DFT results

compound; space group; case; method; ionization potential [eV]
AlAgSeS(110) slab; I212121; outermost layer S, subsurface AgAl, from the bulk band edges; r²SCAN; 6.15
Ba2ZrF8; Pnma; (100) surface, ending in Ba over 2 F, from the bulk band edges; r²SCAN; 7.81
MnS2O8(110) slab; C2/m; outermost layer O, subsurface O and S, from the bulk band edges; HSE; 10.06
Gd5Y11O24; P1; (01-1) surface, ending in YO2 over O, from the bulk band edges; r²SCAN; 5.04
ferroelectric orthorhombic HfO2(110) slab; -; outermost layer 2 O, subsurface O, from the bulk band edges; HSE; 7.02
Ni4Ti2HfSb4(001) slab; I-42m; outermost layer half a layer of Ni, subsurface Sb, from the bulk band edges; HSE; 4.54
C24H18CuN2O8(100) slab; P-1; outermost layer H (out of C2H2), subsurface O, C, 2 H (out of CH2), half a layer of C, C (out of CH2), O, C2H (out of C2H2) and C2O, from the bulk band edges; r2SCAN+rVV10; 5.63
Bi2MoO6; Pca21; (100) surface, ending in O over half a plane of O, Mo, 2 Bi, half a plane of O and 3 O, from the bulk band edges; r²SCAN; 6.27
Rb2CdCl4; I4/mmm; (001) surface, ending in Cl over Rb, from the bulk band edges; r2SCAN+rVV10; 6.39
BeCd2O3(110) slab; Cmc21; outermost layer O, subsurface Cd, from the bulk band edges; r²SCAN; 5.58
GaAg2BS4(110) slab; I-4; outermost layer S, subsurface AgB, from the bulk band edges; HSE; 6.44
Ba2Si3O8; P21/c; (100) surface, ending in O over Ba, from the bulk band edges; r²SCAN; 6.39
ordered AgIn0.5Ga0.5Te2(001) slab; I-4; outermost layer half a layer of AgGa, subsurface 2 Te, from the bulk band edges; HSE; 4.80
NiMg7O8(001) slab; P4/mmm; outermost layer Mg2O2, subsurface Mg2O2 and Mg2O2, from the bulk band edges; r2SCAN+U; 5.04
NbSr3NaO6(11-20) slab; R-3c; outermost layer 2 Sr, subsurface 2 O, from the bulk band edges; HSE; 4.53
Ga2SrTe4(011) slab; Cccm; outermost layer 2 Te, subsurface SrGa2, from the bulk band edges; r2SCAN+rVV10; 5.58
FeSr2O3F(001) slab; P4/nmm; outermost layer F, subsurface Sr, from the bulk band edges; r2SCAN+U; 3.94
NiSi64(111) slab; P-43m; outermost layer Ni, subsurface 16 Si, from the bulk band edges; r²SCAN; 5.12
BaGa2Sb2; Pnma; (100) surface, ending in GaSb over Sb, from the bulk band edges; HSE; 4.66
Ag2CuN4O12(001) slab; P-1; outermost layer O (out of NO), subsurface O (out of NO), half a layer of O, N (out of NO), N, 2 O, Ag, Cu, Ag, 2 O, N, NO, 4 O, NO, O, NO and O, from the bulk band edges; r²SCAN; 7.52
CuYOSe(001) slab; P4/nmm; outermost layer half a layer of Cu, subsurface Se, from the bulk band edges; r²SCAN; 5.17
AlLu3O6(21-34) slab; R-3; outermost layer LuO, subsurface LuO2, from the bulk band edges; r²SCAN; 5.49
CdZnTe2; Cm; (11-3) surface, ending in CdZnTe2 over CdZnTe2, from the bulk band edges; r2SCAN+rVV10; 5.42
HfSr6O8(100) slab; Fm-3m; outermost layer Sr2HfO4, subsurface O, from the bulk band edges; r²SCAN; 4.59